Computed values

| Crystal | Space group | System | Functional | WF [eV] |
|---|---|---|---|---|
| W$_2$RuNi | - | slab cut parallel to the (100) plane, about 8 Å thick ({110} on the underlying tetragonal axes), with Co for the outermost Ni | HISS | 4.70 |
| BaSnCuSe$_3$ | - | slab cut parallel to the (001) plane, about 9 Å thick (on the ordered crystal's own axes), with Te for the outermost Se | LDA | 5.11 |
| cubic LaYRuCu | #216 | (110)-oriented surface, 4.9 Å film | HSE06 | 2.66 |
| Ca2MgRh2 | P4/mbm | (100) surface, 13.9 Å film | LDA | 3.22 |